Simulation summary

Mg6CrS8 in Fm-3m | r²SCAN | site moments (Cr) 2.68 μB
CoNi2B in Cmcm, no. 63 | r²SCAN | site moments (Co) 1.66 μB | site moments (Ni) 0.26 μB | site moments (B) -0.03 μB
BaSr4Ni in C2/c | r²SCAN | site moments (Ni) 0.17 μB
Cu3MoCl9 in Cc | r²SCAN+rVV10 | site moments (Mo) 1.01 μB
PuO2(SO4) in P21/c | r²SCAN | site moments (Pu) 1.62 μB
Cu3CoCr8Se16 in P-4m2, no. 115 | r²SCAN | site moments (Co) -2.29 μB
GdCrF6 in R-3, no. 148 | r²SCAN+U | site moments (Gd) 6.84 μB | site moments (Cr) -2.41 μB
Mg30NiMnO32 in P4/mmm, no. 123 | r²SCAN+U | site moments (Ni) -1.66 μB | site moments (Mn) 4.17 μB
SrCuZnF6 in C2 | r²SCAN | site moments (Cu) 0.77 μB
Rb3PaNp2Se6 in C2/m, no. 12 | r²SCAN+rVV10 | site moments (Pa) 1.28 μB | site moments (Np) 3.82 μB
K2PuF7 in C2/c, no. 15 | r²SCAN | site moments (Pu) 2.72 μB
La5Ni2Sn in I4/mcm, no. 140 | r²SCAN | site moments (Ni) 0.07 μB